Compound; Symmetry; Method; Remark; Formation energy referenced to the P4/mmm phases of Rb₂CrH₅ and K₂CrH₅ [meV per atom]
CrRbKH₅; Pmmm, No. 47; LDA; "not the ground state; doubtful: it includes the strain energy of another functional's geometry"; -0.135